Nb$_{6}$PdGa [Pm-3] by RPA@r2SCAN => formation energy -0.19 eV per atom